| compound | space group | system | theory | result |
|---|---|---|---|---|
| Cs3Fe2F9(10-10) surface | P6_3/mmc | - | r²SCAN+U | E_surf 0.21 J/m2 |
| hexagonal CdTe | - | Cu dopant on a Cd site (CuCd) | r²SCAN+rVV10, against HSE06's band edges | acceptor ionization energy 0.54 eV; ionisation energy of the defect's deepest level with respect to the closer band edge 0.54 eV |